Q: What does DFT-PBEsol give for BaTiAs2O8 [P-3] (+4.5% biaxial strain in the (0001) plane, other dimensions held)?
A: The strain-induced change in total energy is 13.73 meV per atom and the avg. in-plane stress (+ = tension) is 3.312 GPa.

Task: estimate the DFT-r2SCAN result for chalcopyrite AlCuTe$_2$ (+1.6% uniaxial strain along [100]).
Answer: strain-induced change in total energy 1.042 meV per atom and applied uniaxial stress (σ > 0 for tension) 0.940 GPa

Task: estimate the SevenNet-l3i5 (machine-learned potential) result for Fe6Ga2N [P4/mmm] (+2.4% biaxial strain in the (001) plane).
Answer: strain-induced change in total energy 6.901 meV per atom and avg. in-plane stress (+ = tension) 3.820 GPa

Q: What does PET-OMat-S (machine-learned potential) give for Sn$_2$Au$_3$Ni$_3$ [Pm, No. 6] (-0.8% biaxial strain in the (001) plane)?
A: The strain-induced change in total energy is 0.703 meV per atom and the avg. in-plane stress (+ = tension) is -0.837 GPa.

Q: What does DFT-PBEsol give for Mn$_2$VZrHf$_2$Si$_4$ [Cm, No. 8] (+2.4% uniaxial strain along [010], other dimensions held)?
A: The strain-induced change in total energy is 6.652 meV per atom and the applied uniaxial stress (σ > 0 for tension) is 5.784 GPa.

Q: What does MACE-MPA-0 (machine-learned potential) give for ordered Mg$_{0.4}$Zn$_{0.6}$S [Imm2, No. 44] (+1% uniaxial strain along [010])?
A: The strain-induced change in total energy is 0.450 meV per atom and the applied uniaxial stress (σ > 0 for tension) is 0.669 GPa.

Q: What does EAM (force field) give for AlPd$_2$Pt [Fmmm, No. 69] (+2% uniaxial strain along [100], other dimensions held) (remark: doubtful)?
A: The strain-induced change in total energy is 4.263 meV per atom and the applied uniaxial stress (σ > 0 for tension) is 4.461 GPa.

Q: What does DFT (LDA) give for TaLi$_7$O$_6$ [R3, No. 146] (+2.25% shear strain between [0001] and [11-20])?
A: The strain-induced change in total energy is 1.174 meV per atom and the shear stress τ is 1.914 GPa.

Task: estimate the MACE-MPA-0 (machine-learned potential) result for ordered Mg$_{0.4}$Zn$_{0.6}$O [Imm2, No. 44] (-4.5% biaxial strain in the (001) plane, other dimensions held).
Answer: strain-induced change in total energy 46.16 meV per atom and avg. in-plane stress (+ = tension) -14.63 GPa

Task: estimate the PET-OMat-S (machine-learned potential) result for TaZr$_3$C$_2$N$_2$ [R$\bar{3}$m, No. 166] (+2% biaxial strain in the (0001) plane).
Answer: strain-induced change in total energy 13.23 meV per atom and avg. in-plane stress (+ = tension) 8.595 GPa

Task: estimate the DFT-r2SCAN result for Pb7SSe5Te [R3m] (+3% uniaxial strain along [0001], other dimensions held).
Answer: strain-induced change in total energy 5.978 meV per atom and applied uniaxial stress (σ > 0 for tension) 2.159 GPa

Task: estimate the r2SCAN+rVV10 result for SnAgFrCl$_2$F$_4$ [C2, No. 5] (+1.6% biaxial strain in the (001) plane).
Answer: strain-induced change in total energy 1.226 meV per atom and avg. in-plane stress (+ = tension) 0.484 GPa

Task: estimate the DFT-r2SCAN result for Ta2O5 [C2/m] (-2.4% uniaxial strain along [100]).
Answer: strain-induced change in total energy 1.603 meV per atom and applied uniaxial stress (σ > 0 for tension) -0.821 GPa

Q: What does PET-OMat-S (machine-learned potential) give for Be$_3$MgSe$_4$ [P$\bar{4}$3m, No. 215] (-3% biaxial strain in the (001) plane)?
A: The strain-induced change in total energy is 11.94 meV per atom and the avg. in-plane stress (+ = tension) is -3.362 GPa.

Q: What does vdW-DF-C09 give for SiF$_4$ [C2/c, No. 15] (+2% biaxial strain in the (001) plane)?
A: The strain-induced change in total energy is 1.509 meV per atom and the avg. in-plane stress (+ = tension) is 0.948 GPa.

Q: What does DFT-PBEsol give for zinc-blende Si$_{0.5}$Sn$_{0.5}$ (+1.5% biaxial strain in the (111) plane, other dimensions held)?
A: The strain-induced change in total energy is 5.413 meV per atom and the avg. in-plane stress (+ = tension) is 2.171 GPa.